Computed values

rev-vdW-DF2 gives the elementary step CH$_{2}$CHCH* + * → CH$_{2}$CHC* + H* on Pt(111) (remark: not checked against measurements) a ΔE$_{r}$ (each adsorbed species calculated separately) of -0.11 eV.